Computed values

rVV10 run on WMoSTe3 in Pm finished: density of states within about 0.4 eV of the Fermi energy = 0.350 states/eV per atom
DFT (r2SCAN) run on Zr4GeP2 in P21/m, neutral H interstitial, 28-atom cell finished: maximum atomic displacement in the host lattice = 0.286 angstrom
TPSSh run on F6 Fr1 Mn1 Rb1 in F-43m, neutral antisite Rb on the Fr sublattice, calculated in a cell of 36 atoms finished: calculated maximum gap around the Fermi energy = 4.539 eV, calculated electronic gap between occupied and empty levels = 4.539 eV, M_tot per cell = 12 μB, largest local magnetic moment (spin contribution) = 2.779 μB
DFT (r2SCAN) run on Y4AsSb3 in Cmmm, Si substituting for As, 1 in 4 finished: density of states within about 0.4 eV of the Fermi energy = 0.174 states/eV per atom
DFT (r2SCAN) run on Ba1 I1 O6 Rh1 in P312 finished: hole conductivity effective mass (directional harmonic mean) = 4.225 m₀
DFT-LDA run on Ba1 La2 Mg3 in P4/mmm, neutral interstitial O, calculated in a cell of 24 atoms finished: density of states within about 0.4 eV of the Fermi energy = 1.016 states/eV per atom
DFT (r2SCAN) run on Bi1 O6 Ru2 in P-31m, (11-20) facet, 10.4 Å thick film finished: calculated band-gap energy = 0.00 eV
hybrid DFT (HSE06) run on B1 Ni2 Rh4 Ti2 in I4/mmm, (101) facet, 8.8 Å thick film finished: density of states within about 0.2 eV of the Fermi energy = 0.594 states/eV per atom
HISS run on Co3 N1 Rh1 in Pm-3m, O substituting for N, on 1 of 8 sublattice sites finished: M_tot per cell = 55.19 μB, largest local magnetic moment (spin contribution) = 2.144 μB
rigid-ion Morse (force field) run on ordered Zr0.5Ti0.5GeO4 in Cmm2, (100) facet, 9.6 Å thick film finished: surface energy = 1.92 J m-2
HISS run on Co2 Mg3 Y2 in Cmmm, (100) facet, 7.4 Å thick film finished: density of states within about 0.2 eV of the Fermi energy = 0.539 states/eV per atom
rev-vdW-DF2 run on Ge6 Sn1 Te8 in R-3, two-dimensional structure, 1L finished: formation energy = 0.09 eV/atom